Simulation summary

[r2SCAN] substitutional Hf on an In site with added H near the amorphous HfO2/amorphous In2O3 interface, 3.0 Å into the amorphous In2O3 from interface 1 (remark: one site in one model; not checked against measurements): binding energy (positive if bound) relative to interstitial H 4.9 Å into the amorphous In2O3 (Fermi level at mid-gap of amorphous In2O3) = -0.29 eV, binding energy (positive if bound) relative to interstitial H 4.9 Å into the amorphous In2O3 (Fermi level at the CBM of amorphous In2O3) = -0.29 eV